First-principles data

Mn at the Σ9 symmetric tilt GB in bcc Mo with boundary plane (221) and tilt axis [1-10], replacing Mo, 3.36 solute atoms per nm² | r²SCAN | d_min(Mn-Mo): 2.36 Å | Bader-analysis charge state of the manganese solute (negative = electrons gained): -0.16 e | expansion normal to the boundary relative to the clean boundary: -0.17 Å
4H-SiC(0001) surface with 1 ML OH (one per outermost Si atom), ordered monolayer of the silanetriol C11H27NO3Si (O-H* + R-Si(OH)3 → O-Si(OH)2R* + H2O, R = 11-aminoundecyl), packing density 4.88 molecules/nm², 2 per supercell | rev-vdW-DF2 (remark: this kind of calculation missed its lab check; on the hexagonally stacked one of this polytype's two terraces; such tilts were far too large; the silanes aren't cross-linked) | tail tilt ⟨θ⟩ from the surface normal: 26.5 °
Si2N2O (Cmc21), Al migration by the interstitial mechanism, path: the lowest for long-range travel along one line, charge +3 | GGA-PBEsol (remark: not checked against measurements) | barrier height for migration: 0.79 eV | migration volume (positive if pressure raises the barrier): 17.6 Å3 | strain derivative of the migration barrier for biaxial strain in the (001) plane (tensile positive): -193 meV/% | strain derivative of the migration barrier for uniaxial stress along [100] (tensile strain positive): 61 meV/%
subsurface interstitial Cl under the Al/Ru-terminated RuAl(110) surface, 1.3 Cl atoms/nm², most stable site 2.15 to 4.3 Å deep | rev-vdW-DF2 (remark: this method missed its lab check on pure metals; metastable, as a structure with a displaced host atom lies lower) | solution energy E_sol of Cl relative to HCl(g) − ½ H2(g) (E_sol < 0 exothermic): 4.60 eV | E − E(Cl on surface): 6.08 eV
gaseous Zr(NCO)(NMe2)3⁻, doublet, anion of: tris(dimethylamido)(isocyanato)zirconium | ωB97X-D3(BJ) | shortest distance from the central zirconium atom to a ligand nitrogen atom: 2.104 Å | center-to-ligand d_max(Zr–N): 2.194 Å | N-Zr-N bond angle (min.): 98 ° | largest ∠N–Zr–N: 126 °
a free-standing (100) film of 6 cation layers cut from polar orthorhombic (Pca21) ZrO2, polar axis c, with 1 × (O added as a peroxide) on each face per 26 Å² cell | r²SCAN on r²SCAN+rVV10 geometries (remark: not checked against measurements; the bare film is only metastable; it may have no barrier to the lower form; only metastable) | surface peroxide formation energy E_f per extra O atom (bare slab reference, O2 reservoir, negative if favorable): 0.064 eV
tetragonal SrTiO3(001) with SrO termination, initially bare, after exchange of 2.5 O/nm², each for 2 F, removal of one surface atom as TiF4(g), 1.21 nm² supercell | r²SCAN+rVV10 (remark: not checked against measurements; an upper bound) | energy of removal at the most favourable site found, using surface ligands where any are needed: 9.04 eV
SiHF* dissociation to SiF* and H* on NiSi(010) with mixed Ni/Si termination (indexed with b < a < c) | r²SCAN+rVV10//rev-vdW-DF2 (remark: the same calculation in rev-vdW-DF2 missed its lab check) | activation energy from the adsorbed reactant: 0.49 eV
InGaZnO4 (P2/m), substitutional tungsten on the indium site, Ga and Zn ordered in rows, charge +2, spin 1/2, on the In site with 6 O at a mean 2.19 Å, about Ci symmetry, nucleus: W with 6 O at 1.92 to 2.04 Å, part of the defect and with the most spin | HSE (remark: transition-metal guests' couplings missed their lab check; sensitive to the k-mesh; much of the isotropic part may be the PAW potential's error; the PAW potential made test molecules' isotropic parts too large; the orbital term is left out, and may be large; the isotropic part lacks core polarization; in a test radical the isotropic part was over 25% off the all-electron value) | A_iso(¹⁸³W): -94.0 MHz
an intermediate of the gas-phase ligand exchange IrCl(CO)3 + SiH2Cl2 → IrH(CO)3 + SiHCl3, singlet, whose only reacting bonds are the old Ir-Cl and the new Ir-H | ωB97X-D3(BJ) | scissile Ir–Cl bond distance: 2.37 Å | bond order (Mayer) of the Ir–Cl bond broken on going from reactants to products: 0.69 | scissile Si–H bond distance: 2.67 Å | bond order (Mayer) of the Si–H bond broken on going from reactants to products: 0.09 | d(Ir–H) for the bond formed by the reaction: 1.60 Å | Mayer bond order of the Ir–H bond formed in the reaction: 0.77
diffusion of F along the Cu(111)–β-Si3N4(0001) coincidence boundary, 9:1 coincidence cell, rotation angle 0°, Si3N4 strained by -0.3% and -0.3% | RPBE (remark: the same calculation in r2SCAN missed its lab check; an idealized interface) | vacancy-mediated migration barrier of substitutional F on Cu sites along [-101], as an F–vacancy pair: 2.35 eV | vacancy-mediated migration barrier of substitutional F on Cu sites along [1-21], as an F–vacancy pair: 2.35 eV | diffusion barrier of interstitial F along [-101]: 2.16 eV | diffusion barrier of interstitial F along [1-21]: 2.16 eV
monoclinic Ga2O3, substitutional zinc on the gallium site paired with substitutional zirconium on the gallium site, charge +1, spin 1/2, on the Ga site with 4 O at a mean 1.84 Å and the Ga site with 6 O at a mean 2.00 Å, about C1 symmetry, nucleus: Ga with 6 O at 1.92 to 2.06 Å, 2.02 Å from the atom with the most spin | r²SCAN on HSE06 geometries | N↑ − N↓ in the atom's Voronoi cell: -0.005 electrons
amorphous Zr2Al2O7 network, reaction Zr-O + NH3 → Zr-NH2 + H-O of one molecule with one Zr-O bond, at one 2.17 Å bond picked for a low transition state, with the attacked Zr bonded to 7 O, and the leaving O to 1 Al and 2 Zr at angles of 99° and 138° to the bond, at the transition state | r²SCAN+rVV10 (remark: a learned potential made the glass; the attacked bond doesn't fully break) | partial charge of the attacked zirconium from Bader analysis: 2.64 e | Bader charge on the leaving O atom: -1.44 e | Bader effective charge of the N atom originating from the molecule: -1.48 e | Bader charge on the transferred H atom: 0.60 e
a-InZnO (In:Zn = 2:1), O atom (bonded to 2 In and 2 Zn; 3.35 Å from the defect) at interstitial H (charge -1; as H on metal; nearest metals Zn at 1.7 Å, In at 2.1 Å, In at 3.0 Å, Zn at 3.3 Å and In at 3.9 Å) | r²SCAN (remark: not checked against measurements; a learned potential made the glass; usually not the lowest form at this charge; without the cell's charged background, about 0.2 eV higher per unit of positive charge; with the core hole its sign may differ) | initial-state oxygen 1s core-electron binding energy minus its mean value in the film without defects: -0.13 eV | O 1s binding energy shift in the initial-state approximation, relative to the same atom without the defect: -0.17 eV
Sc-doped polar orthorhombic Hf0.5Zr0.5O2 (Pca2₁) with Sc on 12.5% of cation sites and charge-compensating vacancies on 3.12% of O sites, (001) film, +2% biaxial strain, Hf14Zr14Sc4O62 SQS cell, homogeneous polarization switching via the tetragonal phase | r²SCAN (remark: not checked against measurements; the tetragonal structure is distorted) | polarization switching barrier: 22.5 meV per formula unit | end-point energy difference of the switching path (final minus initial) at fixed dopant arrangement: 5.5 meV per formula unit | P_sp (half the switching charge along c): 33.5 μC cm⁻²
rupture of the Si–N linkage of Si(NHSiH3)(OH)2-NHSiH3, a molecular model of silicon nitride, by F⁻ together with NH4⁺ in aqueous medium, associative reaction path, 1 M etchant as a preformed complex, 3 added explicit waters | LC-ωPBE-D3(BJ)/SMD//B3LYP-D4 (remark: this method missed its lab check) | ΔG of the reactant complex vs. separated reactants (25 °C): 22.1 kJ mol⁻¹ | ΔG of TS1 for Si-F bond formation at 25 °C with respect to the separate reactants: 47.0 kJ mol⁻¹ | Gibbs free energy of the first intermediate (adduct) relative to the separated reactants at 25 °C: 33.2 kJ mol⁻¹ | TS2 free energy referenced to the free reactants (H-transfer step, T = 25 °C): 42.6 kJ mol⁻¹ | relative free energy at 25 °C of the adduct formed as the second intermediate, with the sum of the isolated reactants set to zero: 24.9 kJ mol⁻¹ | ΔG‡ for Si-N bond cleavage via TS3 measured from the separated reactants at 25 °C: 33.9 kJ mol⁻¹
Ag at the (11-23)[1-100] symmetric tilt grain boundary of hcp Ru, 1 solute atom per 0.83 nm² | GGA-PBEsol (remark: the same calculation in r2SCAN missed its lab check) | segregation energy at the most stable site, relative to a substitutional site in bulk Ru (negative = favorable segregation): -1.20 eV
dissociation of adsorbed Al(N(CH3)2)3F into adsorbed Al(N(CH3)2)2F and adsorbed N(CH3)2 on Al-terminated D0₂₃-ZrAl3(110) | rev-vdW-DF2 (remark: this method missed its lab check) | activation energy from the adsorbed reactant: 0.34 eV
a bilayer of MoSSe (Se-Mo-S from the bottom) on MoSSe (S-Mo-Se from the bottom) sliding from AbA BcB to AbA CaC stacking, at +4% biaxial strain, sites lettered from the bottom, anions in capitals | LDA (remark: not checked against measurements) | second-order 2D elastic constant C11 of a single sheet: 100.4 N/m | second-order 2D elastic constant C12 of a single sheet: 23.6 N/m
reactant complex of the gas-phase abstraction ScCp2Cl + SiCl3 → ScCp2 + SiCl4, total electron spin 1/2 | PBE0-D3(BJ)//ωB97X-D3(BJ) (remark: not checked against measurements) | H_rel (298 K, separated reactants as zero): -59.6 kJ mol⁻¹
clean, distorted cubic TaN(100) surface, surface Ta atom (bonded to 5 N, and to S of the adsorbate; 0.1 Å below the adsorbate-free surface's top heavy atom) beside reacted SF4 (split into S (on Ta) and 4 × F (on Ta)), areal coverage of 0.65 per square nanometer | RPBE ΔSCF on r²SCAN+rVV10 geometries (remark: its lab check passed, but had no case like this; the thin slab distorts; the surface is metastable, as it has a lower form; the slab is probably too thin, so it may be 0.4 eV off; its calibration, in a metal, may not carry over; other products may be lower) | Ta 4f7/2 core-level binding energy relative to E_F (calibrated against one experimental peak): 24.25 eV
reaction NiCp2(g) → Ni(s) + 5 C2H2(g) | r²SCAN+rVV10//rev-vdW-DF2 (remark: this method missed its lab check, putting depositions too far uphill) | ZPE-uncorrected reaction energy (electronic energies only): 10.49 eV | Gibbs free energy change at 200 °C for gaseous reactants and products each at 1 bar: 6.86 eV | Gibbs free energy change at 300 °C for gaseous reactants and products each at 1 bar: 6.19 eV | Gibbs free energy change at 400 °C for gaseous reactants and products each at 1 bar: 5.52 eV
reactant complex of the gas-phase ligand exchange Ir(cod)Cp + AlH3 → IrH(cod) + AlH2Cp, singlet; cod: 1,5-cyclooctadiene | PW6B95-D3(BJ)//ωB97X-D3(BJ) (remark: not checked against measurements) | H_rel (298 K, separated reactants as zero): -72.7 kJ mol⁻¹
a-InGaO (In:Ga = 1:2), O atom (bonded to 3 In; to 3 In and 1 Ga without the defect; 2.15 Å from the defect) at an O vacancy holding one H (charge +1; as H on metal; the missing O was bonded to 3 In and 1 Ga; nearest metals Ga at 1.9 Å, In at 2.1 Å, In at 2.3 Å, In at 2.7 Å and In at 3.6 Å) | HSE06 on r²SCAN geometries (remark: such values missed their lab check; a learned potential made the glass) | ¹⁷O quadrupolar coupling constant C_Q: 5.02 MHz
Be (P63/mmc), (0001)[2-1-10] shear loading, all other σ_ij = 0 | r²SCAN | relative volume change at 17.5% shear strain: 0.7 % | relative volume change at 19.2% shear strain: 0.9 % | relative volume change at 21% shear strain: 1.1 %
second intermediate in the aqueous cleavage of the Ge-Ge bond of Ge(GeH3)(OH)2-GeH3 (a cluster model of germanium) by F⁻, 1 further explicit water, etchant at 1 mol/L, associative path; at this point: with the bond broken and a new group on the center | ωB97M-V/SMD//B3LYP-D4 | IAO charge on the central Ge atom: 1.40 e | leaving Ge atom charge (IAO): -0.39 e | Wiberg bond order of the new Ge–F bond: 0.60
2-atom niobium nucleus on the clean GaN(10-10) surface, most stable structure located, not reacted with the substrate | rev-vdW-DF2 (remark: the same calculation in r2SCAN+rVV10 missed its lab check; rests on an intact structure that is metastable against reacting with the surface; the program warned about an electronic state) | average binding energy per atom of the supported cluster, free-atom reference (positive = bound): 5.45 eV
InGaAs2, recoil event initiated on the arsenic sublattice, zinc blende with CuAu ordering, recoil atom bonded to 2 Ga and 2 In, 144-atom cell, T = 0 K, recoil along [-1 0.89 0.53], 12° away from the closest nearest-neighbour bond direction, passing 0.5 Å from the Ga atom 2.4 Å ahead, one MD trajectory, recoil energy 10.9 eV | r²SCAN molecular dynamics | kinetic energy of the primary knock-on atom at 7.3 fs: 9.90 eV | kinetic energy of the primary knock-on atom at 9.52 fs: 9.05 eV | kinetic energy of the primary knock-on atom at 11.85 fs: 7.83 eV | kinetic energy of the primary knock-on atom at 20.59 fs: 2.26 eV | kinetic energy of the primary knock-on atom at 27.65 fs: 0.88 eV | kinetic energy of the primary knock-on atom at 40.87 fs: 1.05 eV
non-crystalline HfO2 bearing 6.7 OH nm⁻², then with F in place of OH at 1.7 nm⁻², recoil ejection of HfF from the surface, recoil group: whole HfF, direction: outward normal, Hf-O bonds to surface: 5, depth of group's Hf below highest atom: 3.22 Å, cell: 1.19 nm², temperature: 0 K | HSE06 on r²SCAN geometries (remark: not checked against measurements; a learned potential made the glass) | frozen-geometry removal energy E_rem of neutral HfF: 19.84 eV
pristine Cu2O(111), C atom (bonded to 3 H and C) of intact adsorbed EtSH, areal coverage of 0.81 per square nanometer | r²SCAN ΔSCF on r²SCAN+rVV10 geometries (remark: not checked against measurements; another termination may be more stable; the surface is metastable, as it has a lower form) | C 1s binding energy shift relative to C bonded to 3 H and C in gas-phase ethanethiol: -0.45 eV | initial-state part of the C 1s shift (relative to C bonded to 3 H and C in gaseous EtSH): 1.17 eV | final-state (screening) part of the C 1s shift (relative to C bonded to 3 H and C in gaseous EtSH): -1.62 eV
solid Cr(C6H6FN)(CO)3 (C6H6FN has SMILES Nc1ccc(F)cc1), molecular solid, space group: Pnma, formula units per primitive cell: 4 | rev-vdW-DF2 | Cr-C bond length (avg.): 2.110 Å | minimum intermolecular O–H distance: 2.15 Å | minimum intermolecular F–H distance: 2.49 Å | minimum intermolecular O–C distance: 3.10 Å | minimum intermolecular Cr–F distance: 3.96 Å
aqueous-phase Si–C bond cleavage by H2O in a Si(OH)3-CH3 cluster model of low-k organosilicate glass, no extra explicit H2O, [etchant] = 1 M, direct route, no adduct | LC-ωPBE-D3(BJ)/SMD//B3LYP-D4 (remark: this method missed its lab check) | ΔG‡ at 25 °C (maximum rise in G from the reactants or any prior minimum): 210.3 kJ mol⁻¹ | common logarithm of the transition-state theory (TST) rate per bond per second in pure water at 25 °C: -24.0